Measurements on BN (F-43m) find a density of 3.48 g/cm³ (cubic, zincblende, theoretical density). Calculations on BN (F-43m) with r2SCAN yield a density of 3.50 g/cm³ and an energy above competing phases of 72 meV/atom.
With HSE06, we obtain for LaBiO$_{4}$ (C2/c) a volume of 14.7 Å³/atom.
With phonons at Γ and the response to a field (r2SCAN+rVV10), we obtain for Mg3HgCd2Sb12 (C2) (temperature: 600, bands: hse06, carriers: holes, doping: 19) a static permittivity, as AMSET was given it of 23.2 and a polar phonon's effective energy of 9 meV.
Calculations on Ba$_{4}$P$_{6}$N$_{12}$S (I$\bar{4}$3m) with r2SCAN+rVV10 yield a density of 4.27 g/cm³, an energy above competing phases of 124 meV/atom and a cohesive energy of 5.06 eV/atom.
Calculations on HgZn$_{3}$Sb$_{8}$ (P2$_{1}$) (temperature: 600, bands: hse06, carriers: holes, doping: 19) with r2SCAN's bands fitted to HSE06's (with spin-orbit coupling) yield a band gap of the bands used, in HSE06 with spin-orbit coupling of 0.93 eV.
With r2SCAN+rVV10, we obtain for the (011) K$_{5}$InSe$_{4}$ surface (P2$_{1}$/c) a surface energy of 0.28 J/m2.
Calculations on YCu2Ga (Fm-3m) with LDA yield a density of 7.70 g/cm³, an energy above competing phases of 96 meV/atom and a states at Fermi level of 0.32 per eV per atom.
Calculations on the (010) surface of Be3TeSe2 (Cc) with r2SCAN+rVV10 yield a surface energy of 0.60 J/m2.